DFT results

1. bare Au(111), reaction CoCp(CO)2 → Co(C5H5)(CO)* + CO* (dissociative adsorption), 1.16 nm² cell: transition-state theory on RPBE//r²SCAN+rVV10 (remark: r2SCAN+rVV10 missed its lab check on barriers) log₁₀ of the rate of crossing the barrier from the gas, per free site, in s⁻¹, at p = 1 Torr and T = 100 °C -21.1, log₁₀ of the rate of crossing the barrier from the gas, per free site, in s⁻¹, at p = 1 Torr and T = 200 °C -16.5, log₁₀ of the rate of crossing the barrier from the gas, per free site, in s⁻¹, at p = 1 Torr and T = 300 °C -13.5, log₁₀ of the rate of crossing the barrier from the gas, per free site, in s⁻¹, at p = 1 Torr and T = 400 °C -11.3
2. alpha-quartz GeO2 (P3121), S on O's site, net spin 1 μB at charge +1 and 0 μB at charge 0: DD-r²SCAN (remark: the same atoms are lower as another defect; such barriers missed their lab check, and real ones can be far lower) classical barrier to hole trapping by the defect in charge state 0, from configuration-coordinate curves 0.85 eV, Marcus barrier for hole capture in charge state 0 0.65 eV